DFT results

* O vacancy near the SiO<sub>2</sub>/GaN interface, polar faces of GaN, 3.0 Å into the amorphous SiO2 from interface 1, the Ga face, (0001), of GaN against SiO2, total charge 0, reaction: Si-Si + H2 → Si-H + H-Si: HISS (remark: one path at one site in one model; may include a change elsewhere in the stack; not checked against measurements) formation energy of the initial state from the neutral site and gas-phase H<sub>2</sub> 0.07 eV, transition-state energy relative to the isolated neutral site and gas-phase H<sub>2</sub> 2.94 eV, ΔE<sub>FS</sub> vs. neutral site + H<sub>2</sub>(g) -0.14 eV
* non-defective Si–O linkage near the a-SiO<sub>2</sub>/a-InGaZnO<sub>4</sub> heterointerface (model 2), 0.8 Å into the amorphous SiO2 from interface 2, total charge 0, reaction: Si-O + H2 → Si-H + H-O: r2SCAN meta-GGA (remark: one path at one site in one model; not checked against measurements) formation energy of the initial state from the neutral site and gas-phase H<sub>2</sub> 0.19 eV, ΔE<sub>FS</sub> vs. neutral site + H<sub>2</sub>(g) 1.64 eV
* intact Hf–O bond near the amorphous HfO<sub>2</sub>/amorphous In<sub>3</sub>GaZn<sub>2</sub>O<sub>8</sub> interface, 0.8 Å into the amorphous HfO2 from interface 1, total charge 0, reaction: Hf-O + H2 → Hf-H + H-O: HISS (remark: one path at one site in one model; not checked against measurements) formation energy of the initial state from the neutral site and gas-phase H<sub>2</sub> 1.04 eV, transition-state energy relative to the isolated neutral site and gas-phase H<sub>2</sub> 1.63 eV, ΔE<sub>FS</sub> vs. neutral site + H<sub>2</sub>(g) 1.13 eV
* oxygen vacancy (V_O) close to the interface between amorphous HfO<sub>2</sub> and amorphous InGa<sub>3</sub>Zn<sub>2</sub>O<sub>8</sub>, 2.5 Å into the amorphous InGa3Zn2O8 from interface 1, total charge 0, reaction: the O vacancy + H2 → 2 H on its cations: RPBE (remark: one path at one site in one model; not checked against measurements) formation energy of the initial state from the neutral site and gas-phase H<sub>2</sub> 0.89 eV, transition-state energy relative to the isolated neutral site and gas-phase H<sub>2</sub> 2.43 eV, ΔE<sub>FS</sub> vs. neutral site + H<sub>2</sub>(g) 1.23 eV